Calculated properties

Task: estimate the TASK result for wolframite TaInO4 (+0.5% equibiaxial strain in (001)).
Answer: calculated smallest direct gap 5.116 eV